First-principles data

| Crystal | Space group | System | Theory | Remark | Result |
|---|---|---|---|---|---|
| monoclinic HfO2 | P21/c | interstitial Ir, net spin 1 μB at charge +2 and 0 μB at charge +1 | HISS | - | ΔQ (+2/+1) 2.51 amu^½ Å; largest atomic displacement between the +2 and +1 charge states 0.16 angstrom |
| α-quartz silicon dioxide | P3221, #154 | H_i-C_O, μ_tot(q = +1) = 0 μB, μ_tot(q = 0) = 1 μB | DFT-HSE06 | - | ΔQ (+1/0) 1.78 amu^½ Å; largest atomic displacement between the +1 and 0 charge states 0.15 angstrom |
| 4H-carborundum | - | C_i defect, spin magnetic moments of 2 and 1 μB in charge states 0 and -1, respectively, metastable in charge state -1 | DFT-r2SCAN | the spin is unsure | ΔQ (0/-1) 0.59 amu^½ Å; largest atomic displacement between the 0 and -1 charge states 0.04 angstrom |
| diamond cubic Si | Fd-3m | Mo on Si's site, net spin 2 μB at charge 0 and 1 μB at charge -1 | DD-r2SCAN | - | ΔQ (0/-1) 0.64 amu^½ Å; largest atomic displacement between the 0 and -1 charge states 0.04 angstrom |
| alpha-aluminium oxide | R-3c, #167 | P_O defect, μ_tot(q = 0) = 1 μB, μ_tot(q = -1) = 0 μB | HISS | - | ΔQ (0/-1) 1.27 amu^½ Å; largest atomic displacement between the 0 and -1 charge states 0.12 angstrom |
| beta-Si3N4 | P63/m | As on N's site, on the N site with 3 Si neighbours at a mean 1.74 Å, net spin 1 μB at charge -1 and 0 μB at charge -2, in a metastable form at charge -2 | HISS | one charge is never the lowest (negative U) | ΔQ (-1/-2) 2.43 amu^½ Å; largest atomic displacement between the -1 and -2 charge states 0.23 angstrom |
| germanium | - | V_Ge-Ga_Ge, μ_tot(q = -2) = 1 μB, μ_tot(q = -3) = 0 μB | HISS | - | ΔQ (-2/-3) 2.99 amu^½ Å; largest atomic displacement between the -2 and -3 charge states 0.24 angstrom |